{"compound": "TiSe2O6", "space_group": "R3", "method": "r2SCAN+rVV10", "EFG tensor eigenvalue V_zz for Ti [×10²¹ V/m²]": -2.11, "asymmetry parameter of the electric field gradient at Ti": 0.00, "size of the Ti NMR quadrupolar coupling C_Q [MHz]": 12.6, "highest NQR transition frequency for Ti [MHz]": 2.70}
{"compound": "Sr2AgNaCl6", "space_group": "R3", "method": "r2SCAN+rVV10", "EFG tensor eigenvalue V_zz for Na [×10²¹ V/m²]": 0.138, "asymmetry parameter of the electric field gradient at Na": 0.00, "size of the Na NMR quadrupolar coupling C_Q [MHz]": 0.347, "highest NQR transition frequency for Na [MHz]": 0.174, "EFG tensor eigenvalue V_zz for Ag [×10²¹ V/m²]": 1.20, "asymmetry parameter of the electric field gradient at Ag": 0.00}
{"compound": "Cu2Pd8V", "space_group": "C2/m", "method": "r2SCAN", "EFG tensor eigenvalue V_zz for V [×10²¹ V/m²]": 2.02, "asymmetry parameter of the electric field gradient at V": 0.26, "size of the V NMR quadrupolar coupling C_Q [MHz]": 2.54, "highest NQR transition frequency for V [MHz]": 0.541, "EFG tensor eigenvalue V_zz for Cu [×10²¹ V/m²]": 0.55, "asymmetry parameter of the electric field gradient at Cu": 0.79}
{"compound": "MgRhAsO6", "space_group": "P-31c", "method": "r2SCAN", "EFG tensor eigenvalue V_zz for As [×10²¹ V/m²]": 2.48, "asymmetry parameter of the electric field gradient at As": 0.00, "size of the As NMR quadrupolar coupling C_Q [MHz]": 18.6, "highest NQR transition frequency for As [MHz]": 9.31, "EFG tensor eigenvalue V_zz for O [×10²¹ V/m²]": -8.00, "asymmetry parameter of the electric field gradient at O": 0.72}
{"compound": "Sn7Ni2Ce3", "space_group": "Cmmm", "method": "r2SCAN", "EFG tensor eigenvalue V_zz for Ni [×10²¹ V/m²]": -1.46, "asymmetry parameter of the electric field gradient at Ni": 0.23, "size of the Ni NMR quadrupolar coupling C_Q [MHz]": 5.73, "highest NQR transition frequency for Ni [MHz]": 2.89}
{"compound": "Ho2Cu(SO4)2(TeO3)2", "space_group": "P-1", "method": "r2SCAN+U", "EFG tensor eigenvalue V_zz for Cu [×10²¹ V/m²]": -18.6, "asymmetry parameter of the electric field gradient at Cu": 0.44, "size of the Cu NMR quadrupolar coupling C_Q [MHz]": 98.8, "highest NQR transition frequency for Cu [MHz]": 51.0, "EFG tensor eigenvalue V_zz for Te [×10²¹ V/m²]": -49.5, "asymmetry parameter of the electric field gradient at Te": 0.19}
{"compound": "Ca3Ga2Al9", "space_group": "Immm", "method": "r2SCAN", "EFG tensor eigenvalue V_zz for Ga [×10²¹ V/m²]": 3.77, "asymmetry parameter of the electric field gradient at Ga": 0.11, "size of the Ga NMR quadrupolar coupling C_Q [MHz]": 15.6, "highest NQR transition frequency for Ga [MHz]": 7.81}
{"compound": "AlAgTeS", "space_group": "I212121", "method": "r2SCAN+rVV10", "EFG tensor eigenvalue V_zz for Te [×10²¹ V/m²]": 15.7, "asymmetry parameter of the electric field gradient at Te": 0.43, "EFG tensor eigenvalue V_zz for S [×10²¹ V/m²]": -7.27, "asymmetry parameter of the electric field gradient at S": 0.30, "size of the S NMR quadrupolar coupling C_Q [MHz]": 12.2, "highest NQR transition frequency for S [MHz]": 6.19}